{"formula": "GaGeLaRh2", "sg": "I4mm, tetragonal", "xc": "HSE06", "lowest optical phonon at the zone centre (negative if imaginary) [cm⁻¹]": 112.4}
{"formula": "Se4SnZn2", "sg": "I-4, tetragonal", "case": "at 3 GPa", "xc": "r²SCAN", "remark": "without LO-TO splitting", "top optical phonon [cm⁻¹]": 256}